{"compound": "α-quartz SiO2(0001) with 9.7 Q2 silanols (OH groups) per nm²", "system": "etch step (*O)2Si(OH)2 + HF(g) → (*O)SiF(OH)2 + *OH (HF breaking the Si-O back bond, with a neighbouring group of the surface as the proton's relay), in-plane supercell area: 1.44 nm2", "method": "transition-state theory on r²SCAN+rVV10", "remark": "this method missed its lab check on barriers; a higher saddle may lie on the way", "log10 of the rate of crossing the barrier in s⁻¹ (from the gas at 1 Torr, per free site, 25 °C)": -17.5, "log10 of the rate of crossing the barrier in s⁻¹ (from the gas at 1 Torr, per free site, 250 °C)": -9.2, "log10 of the rate of crossing the barrier in s⁻¹ (from the gas at 1 Torr, per free site, 600 °C)": -4.7, "log10 of the rate constant of crossing the barrier in s⁻¹ (from the adsorbed state, 25 °C)": -16.5, "log10 of the rate constant of crossing the barrier in s⁻¹ (from the adsorbed state, 250 °C)": -4.3, "log10 of the rate constant of crossing the barrier in s⁻¹ (from the adsorbed state, 600 °C)": 2.2}
{"compound": "free pair of neutral nitrogen and xenon atoms", "system": "collision treated classically, repulsive wall only, lowest state found, as a function of relative translational energy", "method": "scalar-relativistic Hartree-Fock", "remark": "not checked against measurements", "momentum-transfer cross section (at 100 eV) [Å²]": 3.27, "momentum-transfer cross section (at 300 eV) [Å²]": 1.87, "momentum-transfer cross section (at 1000 eV) [Å²]": 0.880, "momentum-transfer cross section (at 3000 eV) [Å²]": 0.390}
{"compound": "NH2/H-terminated Si(100)-(2×1) (one of each per dimer, all NH2 on the same side of the dimer row)", "system": "reaction NH2* + aniline → NHPh* + NH3, 1.18 nm² periodic slab model", "method": "rev-vdW-DF2//r²SCAN+rVV10", "remark": "not checked against measurements", "reaction energy (from the separated reactants to the adsorbed products) [eV]": -0.53, "reaction energy (from the separated reactants to the separated products) [eV]": -0.20, "desorption energy of the gaseous product [eV]": 0.33}
{"compound": "monoclinic HfO2", "space_group": "P21/c", "system": "Rh_Hf, lowest-energy configuration for each charge state", "method": "hybrid DFT (HSE06)", "remark": "not checked against measurements", "relaxation volume (charge -1, Fermi level at the valence band top) [Å³]": -0.3, "relaxation volume (charge -1, Fermi level at the conduction band bottom) [Å³]": -0.4, "slope of the formation energy with tensile biaxial strain in the (001) plane (charge -1, Fermi level at the valence band top) [meV/%]": 38, "slope of the formation energy with tensile strain under uniaxial stress along [100] (charge -1, Fermi level at the valence band top) [meV/%]": -42}
{"compound": "the aqueous cleavage of the Si-Ge bond of SiH(GeH3)2-GeH3 (a cluster model of SiGe) by F⁻", "system": "3 further explicit waters, etchant at 1 mol/L, associative path", "method": "B3LYP-D4/C-PCM", "remark": "this method missed its lab check; ωB97M-V's barriers for Ge and SiGe are far above those from measured etch rates", "Gibbs energy rise at 25 °C (between the two points that set ωB97M-V's barrier) [kJ/mol]": 115.4}
{"compound": "an isolated pair of neutral Si and Cu atoms", "system": "lowest electronic state found, head-on collision, by centre-of-mass energy", "method": "scalar-relativistic r²SCAN", "remark": "not checked against measurements", "distance of closest approach (at 1 eV) [Å]": 1.607, "distance of closest approach (at 3 eV) [Å]": 1.522, "distance of closest approach (at 10 eV) [Å]": 1.340, "distance of closest approach (at 30 eV) [Å]": 1.119, "distance of closest approach (at 100 eV) [Å]": 0.879, "distance of closest approach (at 300 eV) [Å]": 0.680}
{"compound": "AsH3 adsorbed on bare Ir(111)", "system": "coverage 0.98 per nm², reacted: split into As (on Ir) and 3 × H (on Ir), 3 As-H bonds opened", "method": "vdW-DF2", "remark": "the same calculation in r2SCAN+rVV10 missed its lab check; other products may be lower", "reactive adsorption energy from the gas (negative if exothermic) [eV]": -2.56}
{"compound": "dissociation of AuCl(PF3) into Au(PF3) and Cl in the gas phase", "method": "ωB97M-V//ωB97X-D3(BJ)", "remark": "not checked against measurements", "bond dissociation energy at 0 K [eV]": 4.53}
{"compound": "zero-bias MIM junction of FE Hf0.5Zr0.5O2(001) (Pca2_1) with W(110) on both sides", "system": "8-cation-layer monodomain film, cation-ordered, sharp interfaces, bcc W electrodes strained to the film lattice, 1/6 excess O per terminal cation at the top interface, P referenced to cubic fluorite and directed away from the top electrode", "method": "r²SCAN+rVV10", "remark": "not checked against measurements; includes any change in the interface's reconstruction", "energy change from the stoichiometric interface (relative to O2 at 0 K, uncorrected) [eV per O added]": -4.16}
{"compound": "the gas-phase dissociation MgF2 → MgF + F", "method": "ωB97M-V//ωB97X-D3(BJ)", "remark": "not checked against measurements", "bond dissociation energy at 0 K [eV]": 6.00}
{"compound": "(101) surface of tetragonal (P42/nmc) ZrO2", "system": "indexed on the primitive cell, with water at a chemical potential of -1.5 eV from a free molecule's energy at 0 K, lowest termination found", "method": "r²SCAN+rVV10", "remark": "this method missed its lab check", "surface energy [J/m²]": 1.38}
{"compound": "STHs (O-O peroxide defect, q = +2) in a-In-Ga-O (In/Ga = 1/1)", "system": "located within a few Å of an O atom contributing to the VBM, whose bonds were originally 1.88 Å to Ga and 2.06 and 2.08 Å to In", "method": "HISS", "remark": "a learned potential made the glass; not checked against measurements, and a related check on crystals missed; one site in one model", "transition level below conduction band (+2/0) [eV]": 2.23, "transition level above valence band (+2/0) [eV]": 1.34}
{"compound": "In in place of one Al atom 5.3 Å below the Al-terminated Al3Ta(110) surface", "method": "RPBE on rescaled rev-vdW-DF2 geometries", "remark": "the same calculation in rev-vdW-DF2 missed its lab check on pure metals", "substitution energy (In taken from gaseous InH3 minus 3/2 H2, Al returned to solid Al) [eV]": -0.52}
{"compound": "Mo", "space_group": "Im-3m", "system": "atomic C_ads on the (110) face, surface: vicinal (5 4 -1), unreconstructed, step direction: [1-11], terrace width: 11.5 Å, coverage: 1 C per 8.1 Å of step, site: step, Mo neighbors: 1 step edge + 1 terrace + 2 step foot", "method": "DFT (PBEsol)", "remark": "converged only to about 0.04 eV", "change in the work function from the clean surface's [eV]": 0.07}
{"compound": "bare Cu(111)", "system": "surface Cu atom (bonded to 9 Cu, and to C of the adsorbate; 0.2 Å above the adsorbate-free surface's top heavy atom; one of 2 alike) beside intact adsorbed hexafluorobutadiene, coverage 1.14 per nm²", "method": "PBEsol ΔSCF on r²SCAN+rVV10 geometries", "remark": "its lab check passed, but had no case like this", "core-level Cu 2p3/2 binding energy (from the Fermi level, calibrated to one measured line) [eV]": 932.85, "core-level Cu 2p3/2 binding-energy shift (relative to the substrate's own line) [eV]": 0.04}
{"compound": "amorphous In-Ga-Zn-O (In:Ga:Zn = 1:1:2)", "system": "H atom (neighbours Ga at 1.65 Å (which has 3 O), Zn at 1.82 Å (3 O), In at 2.22 Å (5 O); nearest O at 2.62 and 2.66 Å) at an O vacancy holding one H (charge -1; as H on metal; the missing O was bonded to 1 In, 1 Ga and 2 Zn; nearest metals Zn at 2.0 Å, Ga at 2.0 Å, In at 2.1 Å, Zn at 2.3 Å and Zn at 3.4 Å)", "method": "HSE06 on r²SCAN geometries", "remark": "such values missed their lab check, which had only other elements; a learned potential made the glass; it may ionize in a larger cell; metals trap two of the electrons, and in HSE06 such forms are almost never as stable as charge +1", "quadrupole coupling C_Q of ²H [MHz]": 0.062, "field-gradient asymmetry η": 0.66}
{"compound": "InGaZnO4 in a low-density amorphous state at 5.53 g/cm³", "system": "Zn atom (bonded to 4 O at 1.93 to 2.06 Å), pristine, quenched model 1", "method": "DFT (r2SCAN)", "remark": "such values missed their lab check; a learned potential made the glass", "quadrupole coupling C_Q of ⁶⁷Zn [MHz]": -21.8, "field-gradient asymmetry η": 0.48}
{"compound": "gas-phase reaction WOCl → WCl + O", "method": "rev-vdW-DF2//PBE0-D3(BJ)", "remark": "not checked against measurements", "reaction enthalpy at 298 K [kJ/mol]": 783.4}
{"compound": "AlRu", "space_group": "Pm-3m", "system": "(111) equi-biaxial tensile straining with free Poisson relaxation perpendicular to the plane", "method": "DFT (PBEsol)", "remark": "past the first instability in r2SCAN", "mean in-plane true stress (at 10% biaxial strain) [GPa]": 30.1, "mean in-plane true stress (at 12% biaxial strain) [GPa]": 32.9, "mean in-plane true stress (at 14% biaxial strain) [GPa]": 34.8, "mean in-plane true stress (at 16% biaxial strain) [GPa]": 36.1, "mean in-plane true stress (at 18% biaxial strain) [GPa]": 36.7, "mean in-plane true stress (at 20% biaxial strain) [GPa]": 36.8}
{"compound": "gaseous InHBr", "system": "name: bromohydridoindium", "method": "CCSD(T)//ωB97X-D3(BJ)", "remark": "not checked against measurements", "vertical ionization energy [eV]": 8.19, "adiabatic ionization energy [eV]": 7.26, "vertical electron affinity [eV]": 1.79, "adiabatic electron affinity [eV]": 2.29, "anion vertical detachment energy [eV]": 2.59}
{"compound": "hydrogenated amorphous silicon carbonitride (SiCN:H) with 39% H (modelled as Si36N22C28H54)", "system": "reaction Si-CH3 + H2O → Si-OH + CH4 of one molecule with one Si-CH3 bond, at one 1.86 Å bond picked as typical, with the attacked Si bonded to 2 N and 2 C, and the leaving C to 3 H and 1 Si at angles of 110°, 110° and 113° to the bond, at the transition state", "method": "r²SCAN+rVV10", "remark": "the glass is a bond-switching model", "Bader charge of the attacked Si [e]": 2.98, "Bader charge of the leaving C [e]": -0.57, "Bader charge of the molecule's O [e]": -1.38, "Bader charge of the transferred H [e]": 0.59}
{"compound": "amorphous Mo35Al65", "system": "melt-quenched", "method": "DFT (PBEsol)", "remark": "a learned potential made the glass", "density [g/cm³]": 5.46}
{"compound": "fluorite CaF2", "system": "P_i, at the lowest point of the migration energy curve", "method": "DFT (r2SCAN)", "remark": "a rival form or path lies close; not checked against measurements", "relaxation volume (charge -1, Fermi level at the valence band top) [Å³]": 35.8, "relaxation volume (charge -1, Fermi level at the conduction band bottom) [Å³]": 25.1}
{"compound": "wurtzite ZnO with Mg on 33.3% of the cation sites", "system": "(0001) film at -3% biaxial strain, one quasi-random Zn32Mg16O48 cell", "method": "r²SCAN+rVV10", "remark": "not checked against measurements", "longitudinal sound speed along c at open circuit [km/s]": 7.56}